Computed values

compound; space group; method; formation energy from the elements [eV atom⁻¹]
AlMoO4; Cmmm; DFT-r2SCAN; -2.57